Q: What does DFT-r2SCAN give for Sc4Zn3CuSn4 (space group Imm2) (remark: without LO-TO splitting)?
A: The highest-frequency Γ mode without LO–TO splitting is 232 cm-1.

Task: estimate the SevenNet-l3i5 (machine-learned potential) result for IrMoGeSi (space group Cmmm, #65) (remark: without LO-TO splitting).
Answer: highest-frequency Γ mode without LO–TO splitting 383 cm-1

Q: What does DFT-r2SCAN give for Ag2SiSe3 (space group P2_1/c, #14) ([010] axis strained uniaxially by -3.6%) (remark: without LO-TO splitting)?
A: The highest-frequency Γ mode without LO–TO splitting is 464 cm-1.

Q: What does DFT-HSE06 give for ZrAl3-type Pd3In (space group I4/mmm) (+1% uniaxial strain along [001]) (remark: without LO-TO splitting)?
A: The highest-frequency Γ mode without LO–TO splitting is 199 cm-1.

Task: estimate the DFT-PBEsol result for RbNa2SbSeS3 (space group Cm) (remark: without LO-TO splitting).
Answer: highest-frequency Γ mode without LO–TO splitting 367 cm-1

Q: What does DFT-r2SCAN give for Ca3STe2 (space group I4/mmm, #139) (remark: without LO-TO splitting)?
A: The highest-frequency Γ mode without LO–TO splitting is 251 cm-1.

Q: What does EAM (force field) give for NiMo3 (space group Cmmm, #65) (remark: doubtful: it relaxed to a cell whose proportions differ from the given one's by over 8%; without LO-TO splitting)?
A: The highest-frequency Γ mode without LO–TO splitting is 279 cm-1.

Q: What does MACE-MPA-0 (machine-learned potential) give for Al2ZnSc3 (space group P4/mmm, #123) (-3% isotropic strain within the (110) plane) (remark: without LO-TO splitting)?
A: The highest-frequency Γ mode without LO–TO splitting is 313 cm-1.

Task: estimate the DFT-r2SCAN result for Cs2SiGeH6 (space group Pm) (on the lattice of Rb2SiGeH6) (remark: without LO-TO splitting).
Answer: highest-frequency Γ mode without LO–TO splitting 1981 cm-1

Q: What does vdW-DF3-opt1 give for PbTaO3 (space group Pm-3m) (remark: without LO-TO splitting)?
A: The highest-frequency Γ mode without LO–TO splitting is 551 cm-1.

Q: What does DFT-PBEsol give for SrNiAu2 (space group R3m) (remark: without LO-TO splitting)?
A: The highest-frequency Γ mode without LO–TO splitting is 204 cm-1.

Task: estimate the DFT-r2SCAN result for AgAuPtY (space group I-4m2, #119) (remark: without LO-TO splitting).
Answer: highest-frequency Γ mode without LO–TO splitting 185 cm-1

Task: estimate the DFT-HSE06 result for LaAlTe2 (space group Pm) (-1.2% uniaxial strain along [001]) (remark: without LO-TO splitting).
Answer: highest-frequency Γ mode without LO–TO splitting 291 cm-1

Q: What does PET-OMat-S (machine-learned potential) give for Mo4HfSc (space group F-43m, #216) (remark: without LO-TO splitting)?
A: The highest-frequency Γ mode without LO–TO splitting is 323 cm-1.

Task: estimate the DFT-HSE06 result for GaAuZr2 (space group Pmmm, #47) (remark: without LO-TO splitting).
Answer: highest-frequency Γ mode without LO–TO splitting 240 cm-1

Q: What does DFT-HSE06 give for InNiZr2 (space group P4/mmm, #123) (remark: without LO-TO splitting)?
A: The highest-frequency Γ mode without LO–TO splitting is 179 cm-1.

Task: estimate the DFT-PBEsol result for Ga2MoWO8F2 (space group P-4m2) (-1.6% uniaxial strain along [100]) (remark: without LO-TO splitting).
Answer: highest-frequency Γ mode without LO–TO splitting 1015 cm-1

Q: What does DFT-PBEsol give for La3C (space group R-3m, #166) (remark: without LO-TO splitting)?
A: The highest-frequency Γ mode without LO–TO splitting is 331 cm-1.

Q: What does PET-OMAD-S (machine-learned potential) give for BeCd2ZnTe4 (space group R3m) (+3% biaxial strain in the (0001) plane) (remark: without LO-TO splitting)?
A: The highest-frequency Γ mode without LO–TO splitting is 463 cm-1.

Task: estimate the PET-OMat-S (machine-learned potential) result for Hf4AsN2S (space group P-6m2) (remark: without LO-TO splitting).
Answer: highest-frequency Γ mode without LO–TO splitting 499 cm-1

Task: estimate the PET-OMat-S (machine-learned potential) result for Au3W2Nb (space group P4/mmm, #123) (remark: without LO-TO splitting).
Answer: highest-frequency Γ mode without LO–TO splitting 179 cm-1

Task: estimate the HSE06+D3(BJ) result for ordered In0.75Ga0.25Te (space group R3m, #160) (remark: without LO-TO splitting).
Answer: highest-frequency Γ mode without LO–TO splitting 254 cm-1

Task: estimate the MACE-MPA-0 (machine-learned potential) result for Al3CuY2 (space group Cm, #8) (remark: without LO-TO splitting).
Answer: highest-frequency Γ mode without LO–TO splitting 320 cm-1

Q: What does DFT-PBEsol give for Ba2HfZrO6 (space group Fm-3m) (remark: without LO-TO splitting)?
A: The highest-frequency Γ mode without LO–TO splitting is 810 cm-1.